{"compound": "polar orthorhombic (Pca21) Hf0.5Zr0.5O2 with uncompensated vacancies on 3.12% of the O sites", "system": "(111) film at +2% biaxial strain, one quasi-random Hf16Zr16O62 cell, uniform polarization reversal with the polar and spacer layers swapping roles", "method": "r²SCAN", "remark": "not checked against measurements; another path to the same state is lower", "switching barrier [meV per formula unit]": 68.1}
{"compound": "Hf0.75Zr0.25O2:Ti (Pca2₁, Ti on 6.25% of cation sites)", "system": "σ = 0, Hf23Zr7Ti2O64 SQS (one configuration), homogeneous P reversal through Pbcm, O anions traversing the metal planes", "method": "r²SCAN", "remark": "not checked against measurements", "switching barrier [meV per formula unit]": 157.4, "energy of the reversed state relative to the start, with the dopants left in place [meV per formula unit]": -0.3, "spontaneous polarization (half the charge switched along c) [μC/cm²]": 70.5}
{"compound": "polar o-Hf0.25Zr0.75O2 with 6.25% of the cations replaced by Al and 1.56% of the O sites left vacant as compensation", "system": "stress-free, single Zr23Hf7Al2O63 special quasirandom structure, collective polarization reversal through the nonpolar tetragonal intermediate", "method": "GGA-PBEsol", "remark": "not checked against measurements", "switching barrier [meV per formula unit]": 37.9, "energy of the reversed state relative to the start, with the dopants left in place [meV per formula unit]": 33.6, "spontaneous polarization (half the charge switched along c) [μC/cm²]": 42.7}
{"compound": "polar o-Hf0.5Zr0.5O2 co-doped on the cation sublattice with Y (6.25%) and Ta (6.25%)", "system": "(001) epitaxial film, biaxial strain of 0%, alloy modelled by one Hf14Zr14Y2Ta2O64 SQS, spatially uniform switching by oxygen transit through the metal planes, via Pbcm", "method": "LDA", "remark": "not checked against measurements", "switching barrier [meV per formula unit]": 146.8, "energy of the reversed state relative to the start, with the dopants left in place [meV per formula unit]": -0.2, "spontaneous polarization (half the charge switched along c) [μC/cm²]": 67.1}